First-principles data

1. the gas-phase ion-pair formation e⁻ + Fe(CO)3(SMe2) → Fe(CO)2(SMe2)⁻ + CO⁺ + e⁻: ωB97M-V//ωB97X-D3(BJ) (remark: not checked against measurements; a ground state's spin is unsure; spin-contaminated) thermochemical threshold Eth(0 K) 15.02 eV
2. the gas-phase dissociative electron attachment e⁻ + SnH2Me → SnH2⁻ + CH3: CCSD(T)//ωB97X-D3(BJ) (remark: not checked against measurements) thermochemical threshold Eth(0 K) 0.52 eV
3. the gas-phase ion-pair formation e⁻ + Ir(EtCp)(C2H4) → Ir(C2H4)⁺ + EtCp⁻ + e⁻: ωB97M-V//ωB97X-D3(BJ) (remark: not checked against measurements) thermochemical threshold Eth(0 K) 9.73 eV
4. Br⁻ + InClBr⁺ ion-pair channel of gas-phase InClBr2 under electron impact: B2GP-PLYP-D3(BJ)//ωB97X-D3(BJ) (remark: not checked against measurements) thermochemical threshold Eth(0 K) 7.86 eV
5. gas-phase dissociative electron attachment e⁻ + InCl3(thf) → InCl2(thf)⁻ + Cl, thf: tetrahydrofuran: B2GP-PLYP-D3(BJ)//ωB97X-D3(BJ) (remark: not checked against measurements) thermochemical threshold Eth(0 K) 1.10 eV
6. the gas-phase dissociative ionization e⁻ + BMeF → BF + CH3⁺ + 2 e⁻: CCSD(T)//ωB97X-D3(BJ) (remark: not checked against measurements) thermochemical threshold Eth(0 K) 11.79 eV
7. gas-phase dissociative electron attachment e⁻ + AlMe2(Me-amd) → AlMe(Me-amd)⁻ + CH3, Me-amd: N,N'-dimethylacetamidinato: PBE0-D3(BJ)//ωB97X-D3(BJ) (remark: not checked against measurements) thermochemical threshold Eth(0 K) 3.22 eV
8. dissociative electron ionisation of an isolated MoClBr3 molecule into MoClBr2⁺, atomic bromine and 2 outgoing electrons: PBE0-D3(BJ)//ωB97X-D3(BJ) (remark: not checked against measurements) thermochemical threshold Eth(0 K) 11.62 eV
9. gas-phase dissociative electron attachment e⁻ + Al(CH2tBu)Cl2 → AlCl2 + CH2tBu⁻: r2SCAN-D4//ωB97X-D3(BJ) (remark: not checked against measurements) thermochemical threshold Eth(0 K) 3.18 eV
10. gas-phase ion-pair formation e⁻ + SiH3(nBu) → SiH2(nBu)⁺ + H⁻ + e⁻: ωB97M-V//ωB97X-D3(BJ) (remark: not checked against measurements) thermochemical threshold Eth(0 K) 9.73 eV
11. gas-phase dissociative electron attachment e⁻ + MgHEt → MgH + C2H5⁻: B2GP-PLYP-D3(BJ)//ωB97X-D3(BJ) (remark: not checked against measurements) thermochemical threshold Eth(0 K) 2.68 eV
12. gas-phase dissociative ionization e⁻ + HfCp2F → HfCpF + Cp⁺ + 2 e⁻: B2GP-PLYP-D3(BJ)//ωB97X-D3(BJ) (remark: not checked against measurements) thermochemical threshold Eth(0 K) 12.85 eV
13. EI fragmentation PO(OH)2 + e⁻ → [OH]⁺ + PO(OH) + 2e⁻ (gas phase): r2SCAN-D4//ωB97X-D3(BJ) (remark: not checked against measurements) thermochemical threshold Eth(0 K) 15.59 eV
14. gas-phase dissociative ionization e⁻ + AlH(NEtMe2) → Al(NEtMe2) + H⁺ + 2 e⁻: ωB97M-V//ωB97X-D3(BJ) (remark: not checked against measurements) thermochemical threshold Eth(0 K) 16.68 eV
15. Br⁻ + SiHCl2⁺ ion-pair channel of gas-phase SiHCl2Br under electron impact: ωB97M-V//ωB97X-D3(BJ) (remark: not checked against measurements) thermochemical threshold Eth(0 K) 8.41 eV
16. the gas-phase dissociative ionization e⁻ + Mo(CO)(CNMe) → Mo(CNMe)⁺ + CO + 2 e⁻, CNMe: methyl isocyanide: CCSD(T)//ωB97X-D3(BJ) (remark: not checked against measurements; a large triples correction; a ground state's spin is unsure) thermochemical threshold Eth(0 K) 6.80 eV